First-principles data

| compound | symmetry | case | method | result |
|---|---|---|---|---|
| trigonal NbZrHf4N6 | P3m1 | (0001) in-plane biaxial strain of -3% | r2SCAN | volume per atom 11.1 Å³/atom |
| monoclinic HfWZr2Si4 | Pm | - | SevenNet-0 (machine-learned potential) | formation energy per atom -0.71 eV per atom |